With hybrid DFT (HSE06), we obtain for Cs2BiCu3F11 (Cm) an energy of formation of -2.24 eV per atom.
Calculations on SrLaFeWO6 (P21/m) with r2SCAN+U yield an energy of formation of -2.75 eV per atom.
With r2SCAN+rVV10, we obtain for monoclinic CuPtS2 (C2/m, monoclinic) an energy of formation of -0.25 eV per atom.
With DFT (r2SCAN), we obtain for triclinic CuAlSn2 (P-1, triclinic) an energy of formation of -0.05 eV per atom.